First-principles data

According to transition-state theory on optB88-vdW//r2SCAN+rVV10 (no better than guessing on published processes), the initial uptake of RuO4 with no inhibitor on (2×1)-reconstructed Si(100) with each dimer atom capped by a single Cl compared with amorphous SiO2 bearing 4.1 OH/nm² (precursor supplied at 10 Pa) (remark: r2SCAN+rVV10 missed its lab check on sticking probabilities; first steps on ideal surfaces, not a film's selectivity; one patch of a glass that a learned potential made; the limits are for a further step that takes 1 s or no time; the slab has a lower form; this approach missed its lab check on selectivity; uptake on Cl-terminated Si may be too high) has a lower bound of the common logarithm of the Cl-terminated Si to SiO2 uptake-rate ratio at T = 150 °C of 10.1, a lower bound of the common logarithm of the Cl-terminated Si to SiO2 uptake-rate ratio at T = 250 °C of 9.0, a lower bound of the common logarithm of the Cl-terminated Si to SiO2 uptake-rate ratio at T = 350 °C of 8.2, an upper bound on log10 of the ratio of the uptake rate on Cl-terminated Si to that on SiO2 at 150 °C of 22.2, an upper bound on log10 of the ratio of the uptake rate on Cl-terminated Si to that on SiO2 at 250 °C of 21.1 and an upper bound on log10 of the ratio of the uptake rate on Cl-terminated Si to that on SiO2 at 350 °C of 20.3.